Simulation summary

[r²SCAN] YbAuCd (space group Pnma): L* value = 82, a* coordinate in CIELAB color space = 4, CIE b* = -1, C* = 4
[r²SCAN] Mn2CuAl3 (space group Cmmm): n(Mn 3d) per atom summed over filled states = 5.9, Mn 3d-band center vs. EF (occupied states) = -2.47 eV, n(Cu 3d) per atom summed over filled states = 9.7, Cu 3d-band center vs. EF (occupied states) = -3.78 eV, n(Al 3p) per atom summed over filled states = 2.5, Al 3p-band center vs. EF (occupied states) = -3.97 eV
[r²SCAN] Dy2ReC2 (space group Pnma): elastic constant C44 = 55.1 GPa, elastic constant C55 = 94.2 GPa, elastic constant C66 = 70.7 GPa
[r²SCAN] Cs4Au7Sn2 (space group R-3m): real part of the dielectric constant at a wavelength of 633 nm = 4.6, imaginary dielectric function ε2(633 nm) = 6.9